Calculated properties

Compound, System, Method, Remark, Result
an interstitial N2 molecule in amorphous InGaZnO4, "mean over sites beside voids, Fermi level at the conduction band minimum, against N2 gas", DD-PBE0, a learned potential made the glass; not checked against measurements; without dispersion, "E_form, charge state 0 1.18 eV"
Si vacancy near the interface of SiO2 on 4H-SiC(11-20), "0.7 Å into the 4H-SiC from interface 2, at a site bonded to 3 C + 1 O, Fermi level at the VBM of 4H-SiC, against Si", DFT-r2SCAN, one site in one model; the defect moves or rebonds away from this site; not checked against measurements, E_form(q = 0) 4.63 eV
F on O's site in amorphous Ga-Zn oxide (Ga:Zn = 1:2), "at an O site originally bonded to Ga at 1.82 Å, Zn at 1.92 Å, Zn at 1.99 Å, Fermi level at the conduction band minimum, against ½F2 and ½O2", DFT-r2SCAN, a learned potential made the glass; not checked against measurements; one site in one model; includes a lasting rearrangement of the glass, "E_form, charge state -1 0.78 eV"
nitrogen substituting for oxygen in amorphous Ga2O3, "for EF at the conduction band minimum and ½N2 and ½O2 reservoirs, at the oxygen site formerly bound to gallium at 1.90, 1.90 and 1.98 Å", HISS, "a learned potential made the glass; not checked against measurements, and a related check on crystals missed; one site in one model", "E_form, charge state +1 7.35 eV; E_form, charge state -1 2.94 eV"